Calculations on K6MnTe4 (P6_3mc) with r2SCAN + spin-orbit coupling yield a magnetic anisotropy constant of 0.020 MJ/m³ and a magnetic anisotropy energy of 0.053 meV per magnetic atom.